Computed values

Within r2SCAN+rVV10//rev-vdW-DF2, Al(N(CH3)2)F* dissociation to AlF* + N(CH3)2* on γ-TiAl(110) (Al-terminated) (remark: this method puts whole depositions too far uphill; the slab's lower magnetic state isn't used) is found to have a reaction energy for separately adsorbed reactants and products of 0.48 eV.

Within r2SCAN-D4//ωB97X-D3(BJ), the electron-induced heterolytic cleavage WHF → WF⁺ + H⁻ in the gas phase (remark: not checked against measurements) is found to have a reaction threshold energy from thermochemistry at 0 K of 10.47 eV.

Within PBE0-D3(BJ)//ωB97X-D3(BJ), cleavage of the GeH3–NCO bond in gas-phase GeH3(NCO) (remark: not checked against measurements) is found to have an energy required to break the bond at T = 0 K of 4.11 eV.

Within transition-state theory on ωB97M-V//r2SCAN+rVV10, the reaction PH2(tBu) → PH(tBu)* + H* (PH2(tBu) = (tert-butyl)phosphine) on amorphous Al2O3 with 7.2 OH per nm² (1.11 nm² cell, gas at 10 Pa) (remark: r2SCAN+rVV10 missed its lab check on sticking probabilities; one patch of a glass that a learned potential made; the product can fall back, so it assumes a further step that takes 1 s; the slab has a lower form; with estimated vibrations) is found to have a log10 of the site-normalised net rate (s⁻¹) at 150 °C, parallel reactions not considered of -28.9, a log10 of the site-normalised net rate (s⁻¹) at 250 °C, parallel reactions not considered of -25.9, a log10 of the site-normalised net rate (s⁻¹) at 350 °C, parallel reactions not considered of -23.9 and a log10 of the site-normalised net rate (s⁻¹) at 450 °C, parallel reactions not considered of -22.4.

wurtzite GaN containing 41.7 at.% yttrium relative to total cations (zero external stress, random alloy modelled by one Ga28Y20N48 SQS, no domain walls) was studied in HSE06 hybrid DFT (remark: not checked against measurements), where its piezoelectric tensor component e33 equals 2.03 C m⁻², its piezoelectric tensor component e31 equals -0.63 C m⁻², its piezoelectric tensor component e15 equals -0.33 C m⁻² and its effective e31 of a clamped film equals -1.90 C m⁻².

the gas-phase reaction SMe2 → SMe + Me was studied in CCSD(T)//PBE0-D3(BJ) (remark: not checked against measurements), where its bond dissociation enthalpy at 298 K equals 300.2 kJ/mol.

Ge-O bond breaking by F⁻(aq) in GeO2 modeled as a Ge(OH)2F-OGe(OH)3 cluster (explicit solvation by 3 further H2O, 1 mol dm⁻³ etchant, by an associative mechanism) was studied in ωB97M-V/SMD//B3LYP-D4 (remark: this method missed its lab check), where its gas-phase electronic contribution to the activation free energy at 25 °C equals 74.4 kJ/mol, its continuum solvation component of the Gibbs free energy barrier at 25 °C equals -15.9 kJ/mol, its zero-point correction to the Gibbs free energy barrier at 25 °C equals -12.0 kJ/mol, its thermal enthalpy term in the activation free energy at 25 °C equals -3.0 kJ/mol and its entropic contribution (−TΔS‡) to the Gibbs free energy of activation at 25 °C equals 7.2 kJ/mol.

The complex formed by B incorporated on the Ga sublattice and Li incorporated on the Ga sublattice in alpha-GaN (ground-state structure at each charge state q) was studied in HSE06 hybrid DFT (remark: not checked against measurements), where its relaxation volume of the defect with charge -1, electron chemical potential at the VBM equals -10.5 Å³, its trace of the relaxation volume tensor for q = -1, E_F at the CBM equals -16.6 Å³, its dE_f/dε_∥ ((001) biaxial strain, tension positive, charge state -1, E_F = E_VBM) equals 202 meV/%, its strain derivative of the defect formation energy for uniaxial stress along [100] (tensile strain positive), charge state -1, E_F at the VBM, minimum over defect orientations equals 41 meV/% and its strain coefficient of the formation energy (tension positive) for uniaxial loading along [100] with free lateral relaxation, most positive over orientations, charge -1, Fermi level at E_V equals 88 meV/%.

Within ωB97M-V//r2SCAN+rVV10, the reaction ZrCl* + 3 F* → Zr vacancy + ZrF3Cl(g) at a top Zr atom (originally bonded to 6 F) on amorphous ZrF4 model (1.39 nm² surface cell) (remark: not checked against measurements; one site of one small amorphous model) is found to have a desorption energy of the volatile etch product of 2.91 eV.

Within HSE06 hybrid DFT, As_In defect in a free-standing InSe monolayer is found to have a stable charge state at midgap Fermi level of 0.00 e, a maximum stable charge state of 2 e and a most negative stable charge state of 0.00 e.

Li incorporated on the In sublattice in cubic In2O3 (6-coordinate In site, mean In–O bond length 2.19 Å, spin-only moments 1 μB (charge -1) and 0 μB (charge -2)) was studied in r2SCAN + one-dimensional multiphonon theory with HSE06 coupling (remark: one charge is never the lowest (negative U); other routes probably dominate; such values missed their lab check badly, and real capture can be far faster), where its σ_n (direct multiphonon, 300 K, q = -1) equals 6e-19 cm².

Within DD-PBE0 on r2SCAN+rVV10 geometries, Sc-substituted rutile TiO2 (8-f.u. supercell, 2 Sc_Ti, 1 oxygen vacancy) (film orientation: (101), in-plane lattice: clamped to IrO2, space group: P1, configuration: lowest in energy found) (remark: not checked against measurements) is found to have a theoretical bandgap energy of 3.88 eV.

loss of one H atom from adsorbed CH3CH2CH2CH3 to the surface, forming CH3CH2CH2CH2* and H*, on Si-terminated Mo3Si(110) was studied in harmonic transition-state theory on r2SCAN+rVV10//rev-vdW-DF2 (remark: the same calculation in rev-vdW-DF2 missed its lab check on barriers; the barrier may be too low, as DFT didn't follow the whole path), where its base-10 logarithm of the forward reaction rate constant in s⁻¹ at 200 °C equals 0.4, its base-10 logarithm of the forward reaction rate constant in s⁻¹ at 300 °C equals 2.4, its base-10 logarithm of the forward reaction rate constant in s⁻¹ at 400 °C equals 3.7, its log10 of the reverse rate coefficient in s⁻¹ per surface site at 300 °C, for unit coverages of the reacting species equals 3.7 and its log10 of the reaction probability per gas-surface collision at 300 °C equals -9.8.

Within LAK + Boltzmann transport with a constant mean free path, tetragonal Mg (I4/mmm) (DFT-r2SCAN optimised crystal structure) (remark: the same calculation in r2SCAN missed its lab check; in the main functional it relaxed into a higher symmetry; the lattice has imaginary phonons at 295 K in one or more functionals) is found to have a normal Hall coefficient at 295 K (low field along a, negative for n-type conduction) of -0.268 ×10⁻¹⁰ m³/C, a low-field ordinary Hall coefficient R_H at 295 K for B ∥ c of -0.271 ×10⁻¹⁰ m³/C and an ordinary ⟨R_H⟩ (295 K, B → 0, orientation average) of -0.269 ×10⁻¹⁰ m³/C.

the aqueous cleavage of the Si-N bond of Si(OH)3-NH2 (a cluster model of silicon nitride) by water (helped by NH4⁺) (3 further explicit waters, etchant at 1 mol/L, associative path) was studied in B3LYP-D4/C-PCM (remark: this method missed its lab check; ωB97M-V's Si-N barriers are far below those from measured etch rates), where its increase in Gibbs energy at 25 °C across the pair of points setting the barrier in ωB97M-V equals 39.7 kJ/mol.

Within r2SCAN with semicore states, an In atom (bonded to 5 O at 2.01 to 2.17 Å) in melt-quenched amorphous InGaZnO4 (quench rate 270 K/ps) (undefected host, quenched structure no. 2) (remark: such values missed their lab check, which had only other elements; a learned potential made the glass; the sign means little, as η is near 1) is found to have an indium-115 quadrupolar coupling C_Q of -194 MHz.